Calculated properties

| compound | space group | case | method | remark | log10 of the solubility in S atoms per host atom (100 °C) | log10 of the solubility in S atoms per host atom (400 °C) | log10 of the solubility in S atoms per host atom (800 °C) |
|---|---|---|---|---|---|---|---|
| RhAl (rhodium aluminide) | Pm-3m | S interstitial, in 1 bar H2S + 1 bar H2, provided no compound precipitates | r2SCAN+rVV10 on rescaled r2SCAN geometries | not checked against measurements; the small cell strains the interstitial, raising its energy | -81.2 | -46.0 | -29.5 |